Computed values

formula; symmetry; system; method; surface energy σ [J/m^2]
trigonal CdHgBe2S4 (11-20); P3m1, no. 156; t_film = 3.7 Å; PBEsol; 0.17
trigonal InGa2PSb2 (11-20); P3m1, no. 156; t_film = 8.7 Å; PBE; 0.29